| formula | space group | system | theory | remark | result |
|---|---|---|---|---|---|
| single platinum adatom at an A-type step, with its square microfacet, on Pd(111) | - | - | transition-state theory on PBEsol | the same calculation in r2SCAN+rVV10 missed its lab check on barriers; the adatom is metastable, as it's lower once it enters or rearranges the surface | rate per path of hopping along the step's foot (25 °C) 7.8 s⁻¹; rate per path of hopping along the step's foot (100 °C) 1600 s⁻¹; rate per path of hopping along the step's foot (250 °C) 730000 s⁻¹; rate per path of hopping along the step's foot (400 °C) 2.1e+07 s⁻¹ |
| sinoite (disilicon dinitride oxide) | - | Ni substituting for Si, -1 charge state, S = 3/2, symmetry close to C1 | PBEsol on HSE06 geometries | - | net spin on all the N atoms 0.82 electrons; net spin on all the Ni atoms 1.80 electrons; net spin on all the O atoms 0.27 electrons; net spin on all the Si atoms 0.11 electrons |
| β-Si3N4(0001) with 6.0 NH2/nm² and 6.0 NH/nm² | - | band of the symmetric Si-N stretch of NH bonded to two Si (mixed with the motion of the slab's own bonds; one mode per cell) at the reacting site after the step N-H* + SiCl4 → N-SiCl3* + HCl, lateral cell size 1.5 nm² | rev-vdW-DF2 | not checked against measurements; the product may have lower forms; less sure, as it couples to atoms that were held | infrared intensity (per cell, field normal to the surface) 11 km/mol |
| amorphous In-Ga oxide (In:Ga = 1:2) | - | O atom (bonded to 2 In and 1 Ga; 2.41 Å from the defect) at an O vacancy with one H 2.7 Å away (charge -1; as H on metal; the missing O was bonded to 1 In and 2 Ga; the metals nearest to the vacant site are Ga at 0.8 Å, In at 2.3 Å, Ga at 2.8 Å, Ga at 3.2 Å and Ga at 3.5 Å) | LAK on r2SCAN geometries | such values missed their lab check; a learned potential made the glass; metals trap two of the electrons, and in HSE06 such forms are almost never as stable as charge +1 | quadrupole coupling C_Q of ¹⁷O -3.32 MHz |
| 4H-SiC | P63mc | La on C's site, 4H polytype, hexagonal (h) C site, charge +3, La relaxed off the site, no free-carrier scattering, 1e20 defects/cm³, averaged over directions | HSE06 (partly with r2SCAN force constants) + T-matrix and Boltzmann transport | the same calculation in r2SCAN missed its lab check on dopants that give free carriers; the defect's scattering is probably a little low; from a small supercell, whose images affect the defect strongly | reduction of the lattice thermal conductivity at 300 K 78 %; added thermal resistivity at 300 K 7.5 m K/kW |
| SiH3SiH2 adsorbed on Si-terminated Mo3Si(110) precovered with 14.8 Si per nm² | - | 1.35 nm² cell | r2SCAN+rVV10//rev-vdW-DF2 | the same calculation in rev-vdW-DF2 missed its lab check on clean surfaces; the layer has a lower arrangement that the search missed | formation energy (against SiH4(g) and H2(g)) -0.65 eV |
| GaN (wurtzite), Be content 16.7% and Hf content 16.7% of cation sites | - | zero stress, single Ga32Be8Hf8N48 SQS, homogeneous polarization switching via the nonpolar h-BN-like phase | LDA | not checked against measurements | switching barrier 289.7 meV per formula unit; energy of the reversed state relative to the start, with the dopants left in place -0.6 meV per formula unit; spontaneous polarization (half the charge switched along c) 127.0 μC/cm² |
| (-111) facet of monoclinic HfO2, bare before replacement of O by 2 Cl at 3.1 nm⁻² | - | recoil ejection of Hf from the surface, outward kick perpendicular to the surface on the Hf atom (5 Hf-O plus 1 Hf-Cl surface bonds, 2.63 Å below the top atom), 1.31 nm² supercell at 0 K | r2SCAN+rVV10 on r2SCAN geometries | not checked against measurements | frozen-atom removal energy (to take neutral Hf far away with every atom frozen) 24.07 eV |
| a single Au adatom on Cu(100) under 3% of biaxial compression | - | - | r2SCAN+rVV10 | - | distance to the nearest Cu atom (at the easiest hop's saddle) 2.43 Å; height above the clean surface's outermost atom (at the easiest hop's saddle) 2.05 Å; Bader charge (at the easiest hop's saddle) -0.35 e; magnitude of its Hirshfeld spin moment (at the easiest hop's saddle) 0.00 μB |
| P in-diffusion saddle point for the mixed Si–Ti termination of TiSi(210) | - | axes b < c < a, 1.0 P atoms/nm², between its most stable site on the surface and that up to 2.15 Å deep | rev-vdW-DF2 | the saddle leads to a state with a displaced host atom | largest displacement of a host atom 0.46 Å; strain energy of the host lattice 1.62 eV |
| Zr(MeCp) adsorbed on Al-terminated D023-ZrAl3(110) | - | - | rev-vdW-DF2 | this method missed its lab check | formation energy (against Zr(s), CH4(g) and H2(g)) 3.88 eV |
| diamond cubic Si | Fd-3m | Zn on Si's site next to interstitial C, net spin 0 μB at charge 0 and 1 μB at charge -1, in a metastable form at charge 0 | HISS | the same atoms are lower as another defect; this method missed its lab check | transition level above valence band (0/-1) 0.63 eV; transition level below conduction band (0/-1) 0.80 eV |